Calculated properties

According to r²SCAN, Ag2 O7 V2 (C2/m) has an enthalpy of formation of -1.60 eV/atom. At the r²SCAN level, MnNiPdAl (F-43m) shows a CIELAB lightness L* of 73, a CIELAB a* of 0.00, a colour coordinate b* of 1 and a CIE 1976 a,b chroma of 1. At the HSE level, UZr2Se6 (P-31m) shows a computed smallest valence-to-conduction band separation at the same k-point of 1.80 eV. According to r²SCAN, Al8 Co2 Rh1 (Immm) has a real relative permittivity (n² − k²) at 633 nm of 8.0 and an ε″(633 nm) of 17.